* clean diamond(001)-2×1, neutral Ge atom on C's site, 1.01 nm² cell: r2SCAN+rVV10 (remark: this method missed its lab check) segregation energy from the ninth atomic layer to the fourth atomic layer (between the dimer rows) (negative if favourable) -1.81 eV, segregation energy from the ninth atomic layer to the fourth atomic layer (under a dimer row) (negative if favourable) 1.29 eV, segregation energy from the ninth atomic layer to the sixth atomic layer (negative if favourable) -0.08 eV
* clean P-terminated Si(001)-(2×1), neutral S atom on Si's site, 2.36 nm² slab cell: r2SCAN+rVV10 (remark: this method missed its lab check; may include the trapping of the dopant's carrier; the dopant has lost some of that site's bonds) segregation energy from the ninth atomic layer to the fourth atomic layer (between the dimer rows) (negative if favourable) -0.08 eV